compound, case, theory, remark, "log₁₀ of the reaction probability per gas-surface collision at 300 °C, without blocking by the layer"
the reaction N2H4* → NH2NH* + H* on Ru(10-15) precovered with 1.8 PhEt per nm², "1.69 nm² cell, PhEt: ethylbenzene", harmonic transition-state theory on RPBE//rev-vdW-DF2, any barrier to entering the layer is left out, -2.6